Computed values

| compound | symmetry | system | functional | result | measured |
|---|---|---|---|---|---|
| B2NP | R3m | +1% biaxial strain in the (0001) plane | SevenNet-0 (machine-learned potential) | lowest zone-centre optic mode frequency (negative when imaginary) 264.8 1/cm | - |
| ZrTiPd2Sn2 | P-4m2 | under an applied pressure of 4 GPa | PBEsol | lowest zone-centre optic mode frequency (negative when imaginary) 104.3 1/cm | - |
| In4Ga2As3Sb3 | Amm2 | - | MACE-MPA-0 (machine-learned potential) | lowest zone-centre optic mode frequency (negative when imaginary) -47.04 1/cm | - |
| MnCo7 | P4/mmm | - | MEAM (force field) | lowest zone-centre optic mode frequency (negative when imaginary) 139.2 1/cm | - |
| lithium calcium silicate | P3121 | - | rigid-ion Morse (force field) | lowest zone-centre optic mode frequency (negative when imaginary) 55.81 1/cm | - |
| CdZnSSe | P3m1 | -1.6% uniaxial deformation along [0001] | PBEsol | lowest zone-centre optic mode frequency (negative when imaginary) 40.45 1/cm | - |
| calcium hydride | Fm-3m | under an applied pressure of 1.5 GPa | AM05 | lowest zone-centre optic mode frequency (negative when imaginary) 708.5 1/cm | - |
| LaYRu4P4 | C2/m | - | MACE-MPA-0 (machine-learned potential) | lowest zone-centre optic mode frequency (negative when imaginary) 76.32 1/cm | - |
| hafnium orthosilicate | F-43m | - | PBE | lowest zone-centre optic mode frequency (negative when imaginary) 51.93 1/cm; ⟨ε_∞⟩ 2.233 | HfSiO4 (phase not stated): electronic permittivity = 3.8 |
| Au2PbP2 | Cmcm | - | r2SCAN | lowest zone-centre optic mode frequency (negative when imaginary) 15.85 1/cm | - |
| TiTaC2 | Pmmn | uniaxial strain ∥ [100]: +2.4%, transverse dimensions constant | r2SCAN | lowest zone-centre optic mode frequency (negative when imaginary) 110.8 1/cm | - |
| SbGa2AlP4 | P-4m2 | - | MACE-MPA-0 (machine-learned potential) | lowest zone-centre optic mode frequency (negative when imaginary) 31.35 1/cm | - |
| ordered W0.5Mo0.5Te2 | P-6m2 | - | PBE+D3(BJ) | lowest zone-centre optic mode frequency (negative when imaginary) 29.73 1/cm | - |
| tin(IV) chloride | P2/c | - | PBE+D3(BJ) | lowest zone-centre optic mode frequency (negative when imaginary) 42.40 1/cm | - |
| KCuTiN2 | P-4m2 | ε_biax = -0.5% in the (001) plane | LDA | lowest zone-centre optic mode frequency (negative when imaginary) 102.3 1/cm | - |
| AlN | Fm-3m | +1.6% biaxial strain in the (111) plane, other dimensions held | MEAM (force field) | lowest zone-centre optic mode frequency (negative when imaginary) 382.2 1/cm | - |